Simulation summary

[r²SCAN] H₅MgRb₃ (I4/mcm): theoretical minimum direct band gap = 3.50 eV
[HSE] BeTe₃Zn₂ (Imm2): theoretical minimum direct band gap = 2.78 eV, density ρ = 5.43 g/cm3, energy relative to the most stable decomposition products = 15 meV/atom
[HSE] NPThZn (P4/nmm): theoretical minimum direct band gap = 1.03 eV
[HSE] Ag₂Ba₂CeS₅ (C2/m): theoretical minimum direct band gap = 1.68 eV
[HSE] half-Heusler ScPtSb (F-43m): theoretical minimum direct band gap = 1.31 eV
[HSE] AsSbSe₃ (P2₁/c): theoretical minimum direct band gap = 1.82 eV
[r²SCAN] LiNOSi (P4₂/m): theoretical minimum direct band gap = 5.44 eV
[HSE] KHTe (R3m): theoretical minimum direct band gap = 3.47 eV
[HSE] CuLuOSe (P4/nmm): theoretical minimum direct band gap = 2.30 eV
[HSE] Li3InO3 (R-3): theoretical minimum direct band gap = 4.95 eV
[HSE] Sc2Ge2O7 (Fd-3m): theoretical minimum direct band gap = 5.71 eV
[HSE] Au2ZrBr6 (C2/m): theoretical minimum direct band gap = 2.30 eV
[HSE] S₃SnSr (Pnma): theoretical minimum direct band gap = 1.89 eV
[HSE] InNaO₄Sn (Pnma): theoretical minimum direct band gap = 2.82 eV
[HSE] GeI₃Rb (P2₁2₁2₁): theoretical minimum direct band gap = 1.80 eV
[HSE] HfLi₂O₄Zn (P2/c): theoretical minimum direct band gap = 6.36 eV